orthorhombic molybdenum chromium carbide (MoCr₂C) (Cmcm), (0 0 1) surface, top layer Cr, then MoC / r2SCAN meta-GGA / work function 4.2 eV
monoclinic copper manganese telluride (CuMnTe₄) (P2/m), (0 0 1) surface, top layer Te, then Mn / r2SCAN+rVV10 / work function 4.5 eV
Ta5Ge3 (I4/mcm), (100) surface, ending in Ta over Ge / r2SCAN meta-GGA / work function 3.6 eV
monoclinic silver nickel rhodium oxide (Ag₂NiRhO₄) (P2/m), (1 0 0) surface, top layer O, then AgRh / r2SCAN meta-GGA / work function 4.7 eV
tetragonal CoPt₂ intermetallic (I4/mmm), (1 0 3) surface, top layer CoPt₂, then CoPt₂ / r2SCAN meta-GGA / work function 5.2 eV
cubic lanthanum aluminum oxide (La₃AlO) (Pm3̄m), (1 1 1) surface, top layer half a plane of O, then La₃Al / r2SCAN+rVV10 / work function 3.3 eV
monoclinic barium nickel germanide (Ba₂Ni₅Ge₄) (C2/m), (0 0 1) surface, top layer Ba, then Ge / r2SCAN meta-GGA / work function 2.0 eV
tetragonal Zr₅AlSn₂ intermetallic (I4/mcm), (1 0 1) surface, top layer Zr, then Sn / r2SCAN meta-GGA / work function 3.7 eV
tetragonal Sc₄CON₂(0 0 1) surface (I4/mmm), top layer Sc₂N₂, then Sc₂CO / r2SCAN meta-GGA / work function 3.0 eV
orthorhombic Ti₂GeSi₃(0 0 1) surface (C222₁), top layer TiSi₂, then TiGeSi / r2SCAN meta-GGA / work function 3.7 eV
orthorhombic Pr₃Tl₅ intermetallic (Cmcm), (1 1 1) surface, top layer Pr, then Pr and 2 Tl / r2SCAN meta-GGA / work function 3.4 eV
LaY2Cu2Al7 (R-3m), (0001) surface, ending in LaCu2 over 3 Al / r2SCAN meta-GGA / work function 3.4 eV